HfO2 (Pca2_1), La substitutional on Hf next to a C substitutional on O, charge -1, at a 4-fold site of O, C1 symmetry, local vibrational mode: the only one, an asymmetric Hf-C-Hf stretch
functional: DFT-r2SCAN
proportion of the vibrational mode's kinetic energy localised on the carbon of the defect: 0.87

wurtzite GaN (P63mc), Li on Ga's site, charge -2, C3v symmetry, local vibrational mode: the 7th highest of 7, in a phonon gap
functional: DFT-r2SCAN
proportion of the vibrational mode's kinetic energy localised on the lithium of the defect: 0.36
squared amplitude of the normalised mass-weighted eigenvector on one N atom at a distance of 2.03 Å from the defect Li: 0.20
squared amplitude of the normalized mass-weighted eigenvector on a nearby Ga atom (larger value of 2 such atoms): 0.07
squared amplitude of the normalized mass-weighted eigenvector on a nearby Ga atom (smaller value of 2 such atoms): 0.06
kinetic energy distribution (KED) fraction for the most strongly contributing of 3 N atoms located 2.02 Å from the defect Li: 0.04
fraction of the mode's kinetic energy on an N atom 2.02 Å from the defect's Li (2nd largest fraction among 3 such atoms): 0.04

3C-SiC (F-43m), interstitial H next to interstitial H, 3C polytype, charge 0, Cs symmetry, local vibrational mode: the 2nd highest of 5, mainly a stretch of Si-H
functional: DFT-r2SCAN
fractional contribution to the mode kinetic energy from the defect's hydrogen closest to silicon: 0.97
fractional contribution to the mode kinetic energy from a Si neighbour 1.47 Å away from the H of the defect: 0.02
angular deviation of the atomic motion from ⟨111⟩ for the defect H with the shortest H–Si distance: 0 degrees

tungstenite (WS2) (P6_3/mmc), vacant S site next to a C substitutional on S, 2H polytype, at the measured lattice, charge -1, Cs but nearly C3v symmetry, local vibrational mode: the 2nd highest of 3, mainly a stretch of W-C
functional: DFT-r2SCAN
proportion of the vibrational mode's kinetic energy localised on the carbon of the defect: 0.96
fractional contribution to the mode kinetic energy from a W neighbour 1.96 Å away from the C of the defect: 0.03
inclination to the c axis of the motion of the carbon atom in the defect: 87 degrees

ZnSe, interstitial H atom next to a Cl substitutional on Se, charge 0, C2v symmetry, local vibrational mode: the highest of 4, an asymmetric Zn-H-Zn stretch
functional: DFT-r2SCAN
proportion of the vibrational mode's kinetic energy localised on the hydrogen of the defect: 0.99
angle between ⟨110⟩ and the displacement of the defect H atom: 0 degrees

ZnO, Si substitutional on Zn next to a N substitutional on O, charge +1, Cs symmetry, local vibrational mode: the 4th highest of 10
functional: DFT-r2SCAN
kinetic energy distribution (KED) fraction for the most strongly contributing of 3 O atoms located 1.69 Å from the defect Si: 0.30
fraction of the mode's kinetic energy on an O atom 1.69 Å from the defect's Si (2nd largest fraction among 3 such atoms): 0.27
proportion of the vibrational mode's kinetic energy carried by an O neighbour 1.69 Å away from the Si of the defect (3rd greatest share of 3 such neighbours): 0.25
proportion of the vibrational mode's kinetic energy localised on the silicon of the defect: 0.09
proportion of the vibrational mode's kinetic energy localised on the nitrogen of the defect: 0.07

zinc-blende AlAs (F-43m), C on As's site next to a vacancy of As, charge +2, Cs symmetry, local vibrational mode: the 7th highest of 8, in a phonon gap
functional: DFT-r2SCAN
remark: the structure may be metastable in r2SCAN
mode kinetic energy fraction on the 3rd-largest contributor of 3 nearby As atoms: 0.02

zinc-blende SiGe (F-43m), P on Ge's site next to interstitial O, an ordered alloy, charge +1, Cs symmetry, local vibrational mode: the 7th highest of 7, in a phonon gap
functional: DFT-r2SCAN
proportion of the vibrational mode's kinetic energy localised on the oxygen of the defect: 0.03
fractional contribution to the mode kinetic energy from a Si neighbour 2.37 Å away from the P of the defect: 0.03

AlN, Sc substitutional on Al next to a B substitutional on Al, charge 0, C1 symmetry, local vibrational mode: the 2nd highest of 2, mostly of atoms other than the defect's B, in a phonon gap
functional: DFT-r2SCAN
fraction of the mode's kinetic energy on a nearby Sc atom: 0.03

cubic Y2O3 (Ia-3), F on O's site next to Si on Y's site, charge -2, C1 symmetry, local vibrational mode: the highest of 2 found about its light atoms, mainly a stretch of O-Si
functional: DFT-r2SCAN
remark: the structure may be metastable in r2SCAN
squared amplitude of the normalised mass-weighted eigenvector on one O atom at a distance of 1.77 Å from the defect Si: 0.50
proportion of the vibrational mode's kinetic energy localised on the silicon of the defect: 0.18
fraction of the mode's kinetic energy on a nearby O atom: 0.06

α-quartz GeO2 (P3_121), Si substitutional on Ge next to an Al substitutional on Ge, charge -1, C1 symmetry, local vibrational mode: the 11th highest of 11, in a phonon gap
functional: DFT-r2SCAN
remark: may lie within the host's longitudinal optical band
proportion of the vibrational mode's kinetic energy carried by an O neighbour 1.75 Å away from the Al of the defect (3rd greatest share of 3 such neighbours): 0.04
proportion of the vibrational mode's kinetic energy localised on the silicon of the defect: 0.03
fraction of the mode's kinetic energy on a nearby Ge atom: 0.03

zinc-blende InP (F-43m), interstitial P, charge +1, Cs symmetry, local vibrational mode: the highest of 7 found about its light atoms
functional: DFT-r2SCAN
proportion of the vibrational mode's kinetic energy localised on the phosphorus of the defect: 0.52
kinetic-energy fraction of the mode carried by the higher-contributing of 2 P atoms 2.23 Å from the defect's P: 0.24
mode KE fraction on a P neighbor at 2.23 Å from the defect P (lower value of 2 such neighbors): 0.23
angle between ⟨110⟩ and the displacement of the defect P atom: 0 degrees

rhombohedral LaAlO3 (R-3c), interstitial H atom next to a Ca substitutional on La, charge 0, C1 symmetry, local vibrational mode: the 3rd highest of 3, a bend or wag of H across its bond to O
functional: DFT-r2SCAN
proportion of the vibrational mode's kinetic energy localised on the hydrogen of the defect: 0.90
squared amplitude of the normalised mass-weighted eigenvector on one O atom at a distance of 0.99 Å from the defect H: 0.02
inclination to the c axis of the motion of the hydrogen atom in the defect: 52 degrees

2H-MoS2 (P6_3/mmc), Ti substitutional on Mo next to an O substitutional on S, 2H polytype, at the measured lattice, charge 0, Cs symmetry, local vibrational mode: the 3rd highest of 4
functional: DFT-r2SCAN
remark: may lie within the host's longitudinal optical band
proportion of the vibrational mode's kinetic energy localised on the oxygen of the defect: 0.84
fractional contribution to the mode kinetic energy from a Ti neighbour 1.99 Å away from the O of the defect: 0.06
kinetic energy fraction of the mode localized on the larger contributor of the 2 Mo neighbors at 2.04 Å from the defect O: 0.04
lesser of the fractional contributions to the mode kinetic energy from the 2 Mo neighbours 2.04 Å away from the O of the defect: 0.03
inclination to the c axis of the motion of the oxygen atom in the defect: 83 degrees

GaP, Te substitutional on P next to a Si substitutional on Ga, charge 0, C3v symmetry, local vibrational mode: the 2nd highest of 3, mostly of atoms other than the defect's Si, 2-fold degenerate, in a phonon gap
functional: DFT-r2SCAN
maximum kinetic energy distribution (KED) fraction among the 3 phosphorus atoms 2.29 Å from the defect's silicon: 0.18
2nd largest fractional contribution to the mode kinetic energy among the 3 P neighbours 2.29 Å away from the Si of the defect: 0.18
mode KE fraction on one P at 2.29 Å from defect Si (3rd highest of 3 values): 0.17
proportion of the vibrational mode's kinetic energy localised on the silicon of the defect: 0.04

GaAs, O substitutional on As next to an O substitutional on As, charge +2, C2v symmetry, local vibrational mode: the 3rd highest of 6, shared by the defect's O and O
functional: DFT-r2SCAN
proportion of the vibrational mode's kinetic energy carried by one atom of the defect's oxygen pair: 0.46
fraction of the mode's kinetic energy on the other of the two defect O atoms: 0.45
fractional contribution to the mode kinetic energy from a Ga neighbour 1.99 Å away from the O of the defect: 0.03
vibration angle from a ⟨111⟩ direction for one of the two defect O atoms: 23 degrees